BaCo2S3 (Cmcm), As_S (4-fold site), 1 in 12; HSE (remark: doubtful: the result may owe much to the strain of another method's geometry); net spin moment of the cell 19 μB; largest spin moment on one atom 2.320 μB
BaMgBiF (P4/nmm), S substituting for F, 1 in 8; GGA-PBEsol (remark: doubtful); net spin moment of the cell 0.950 μB
CaBi2O4 (C2/m), Mg substituting for Bi, 1 in 8; r²SCAN; net spin moment of the cell 1 μB; largest spin moment on one atom 0.159 μB
Y3ScO6 (R-3), Hf_Y, 1 in 12; r²SCAN; net spin moment of the cell 1 μB; largest spin moment on one atom 0.162 μB
MgIn2O4 (Imma), Cu substituting for Mg, 1 in 4; r2SCAN-L; net spin moment of the cell 1.051 μB; largest spin moment on one atom 0.657 μB
scheelite-type zirconium orthogermanate, Rh_Zr, 1 in 8; GGA-PBEsol; net spin moment of the cell 1 μB; largest spin moment on one atom 0.501 μB
Cd2SnSiO6 (R3), Ga_Sn, 1 in 4; AM05; net spin moment of the cell 0.999 μB; largest spin moment on one atom 0.090 μB
Cd6S5Se (P1), P_S (site 5 of 5), 1 in 10; GGA-PBEsol (remark: doubtful); net spin moment of the cell 0.218 μB; largest spin moment on one atom 0.049 μB
stannite Cu2ZnGeSe4 (I-42m), Co substituting for Cu, 1 in 8; r²SCAN (remark: doubtful: the moment doesn't fit the electron count, so bands are partly filled on this k-mesh); net spin moment of the cell 2.37 μB; largest spin moment on one atom 2.203 μB
PbClBr (Pnma), In_Pb, 1 in 8; r2SCAN+rVV10; net spin moment of the cell 1 μB; largest spin moment on one atom 0.389 μB
tausonite (strontium titanium trioxide), As_O, 1 in 24; r2SCAN+rVV10; net spin moment of the cell 1 μB; largest spin moment on one atom 0.337 μB
delafossite CuAlO2 (R-3m), Bi substituting for Cu, 1 in 13; r²SCAN; net spin moment of the cell 2 μB
K2SrSnCl6 (R3), Ba substituting for K (site 2 of 2), 1 in 6; rMS-RPBEl; net spin moment of the cell 1 μB; largest spin moment on one atom 0.405 μB
Sb2Se2Te (R3m), Re_Sb (next to 6 Se), 25% Re; rVV10 (remark: doubtful); net spin moment of the cell 0.123 μB; largest spin moment on one atom 0.092 μB
titanium trisulphide (P21/m), Au_Ti, 1 in 8; r²SCAN; net spin moment of the cell 1 μB; largest spin moment on one atom 0.194 μB
zinc-blende ZnS (F-43m), Au_Zn, 3.7% Au; PBEsol+D3(BJ) (remark: doubtful); net spin moment of the cell 0.003 μB; largest spin moment on one atom 0.001 μB